DFT results

At the GGA-PBE level, Co2NiSn2S2 (C2/m, no. 12) (remark: doubtful: it includes the strain energy of another functional's geometry) shows an enthalpy of mixing ΔH_mix from the R-3m end members Ni3Sn2S2 and Co3Sn2S2 of 18.90 meV per atom.